rev-vdW-DF2 predicts that the reaction Zn(Me-amd)(C2H5)* → Zn(Me-amd)* + C2H5* on Ir(111) (Me-amd: N,N'-dimethylacetamidinate) (remark: this method missed its lab check; an earlier saddle may be higher) has an intrinsic activation energy of the surface step, from the adsorbed reactant of 0.28 eV and an E_TS relative to the gas-phase reactant of -2.78 eV.